Al4PAs3 (R3m), Ga substituting for Al (site 1 of 4), under +3% of biaxial strain in the (0001) plane ({111} on the underlying cubic axes), 1 in 16; LDA (remark: doubtful); calculated max. energy gap near EF: 0.983 eV
MnP-type iron monophosphide (Pnma), neutral interstitial nitrogen atom (N_{i}), 32-site supercell; r²SCAN; density of states within about 0.4 eV of the Fermi energy: 0.236 states/eV per atom; spin polarization near the Fermi level: -1.53 %; net spin magnetization integrated over the cell: 0.461 μ_B; maximum site-projected spin moment: 1.035 μ_B
Cd2SSe(11-20) (P3m1), 4.2 Å thick film; AM05; E_surf: 0.26 J/m^2
CsAgCl2 (Cmcm), (001) surface, 8.7 Å film; HSE06@PBE; calculated lowest direct band-gap energy E_dir: 4.199 eV
monoclinic copper germanium sulfide(010), 11.1 Å thick film; PBEsol; electron affinity: 4.62 eV
TiCs2Cl3Br3(11-20) (R3m), 11.1 Å thick film; PBEsol; calculated lowest direct band-gap energy E_dir: 1.689 eV
zinc-blende SiGe (F-43m); PET-OMAD-S (machine-learned potential); E_form: 0.01 eV per atom
HfScW2V2 (Imm2); optB88-vdW; E_form: 0.00 eV per atom
L12 Pt3Y, neutral yttrium vacancy defect (VY), 32-site supercell; LAK; density of states within about 0.4 eV of the Fermi energy: 0.685 states/eV per atom
FeNi2 (I4/mmm); MACE-MPA-0 (machine-learned potential); bulk modulus K: 187 GPa
AlCuNi(11-20) (P3m1), 6.6 Å thick film; PBEsol; avg. NN distance rNN: 2.391 Å; separation of the film's two opposite outermost atomic planes: 5.718 Å; shortest nearest-neighbor distance: 2.311 Å
CoTi(110) (Pm-3m), 12.5 Å thick film; PBEsol; magnetic moment: 0.18 μ_B/atom
Si11C (Cm), neutral silicon vacancy defect (VSi) (site 2 of 11), 36-site supercell; r²SCAN; density of states within about 0.4 eV of the Fermi energy: 0.115 states/eV per atom
TiHfSe4 (P2_1/m); MACE-MPA-0 (machine-learned potential); cell volume per atom: 22.2 Å^3/atom
MgBaSi(100) (P4/nmm), 11.5 Å thick film; r²SCAN; electron work function: 2.86 eV
Pb8SnSiGe2 (I4/mmm); r²SCAN; E_form: 0.20 eV per atom